Simulation summary

Compound & Space group & Method & Remark & Enthalpy of formation [eV atom⁻¹] & measured \\
\hline
CaCoO$_2$ & Cmmm & DFT (PBEsol) & doubtful & -1.71 & - \\
ScZrCoGe$_2$ & C2/m & DFT (PBEsol) & - & -0.84 & - \\
Fe4AsP3Se4 & P1 & r2SCAN meta-GGA & - & -0.25 & - \\
KAgInCl6 & C2 & DFT (PBEsol) & - & -1.10 & - \\
LaNiCu$_2$ & P-1 & MACE-MPA-0 (machine-learned potential) & doubtful: it relaxed to a cell whose proportions differ from the given one's by over 8% & -0.22 & - \\
SrPdTe & I41md & r2SCAN+rVV10 & - & -1.26 & - \\
TiTaMo3 & Fmm2 & r2SCAN+SOC & doubtful: it includes the strain energy of another functional's geometry & -0.07 & - \\
Au$_5$Sn & C2/m & WC & - & -0.05 & Au5Sn (ζ′, hcp, R32): formation enthalpy -34.8 kJ/mol \\
Pt$_2$Au$_3$ & R-3m & SG4 & doubtful: it includes the strain energy of another functional's geometry & 0.03 & - \\
PtPd$_2$Cu & Cmcm & HSE06 hybrid DFT & doubtful: it includes the strain energy of another functional's geometry & -0.09 & - \\
YScTa$_2$Ir$_4$SbP$_3$ & Pm & HSE06 hybrid DFT & - & -0.94 & - \\
Pd6Pt2ZnCd3 & I4mm & r2SCAN meta-GGA & - & -0.32 & - \\